According to DFT-HSE06, a La-on-Hf substitution (La(Hf)) in dihafnium sulfide (Hf2S) [P6_3/mmc, hexagonal] (1 in every 16 substituted) has a density of states within about 0.4 eV of the Fermi level of 0.271 states/eV per atom.
According to DFT-PBEsol, a neutral interstitial O atom (O(i)) in Ag7Au [Fm-3m, cubic] (32-atom supercell) (remark: doubtful) has a density of states within about 0.4 eV of the Fermi level of 0.282 states/eV per atom.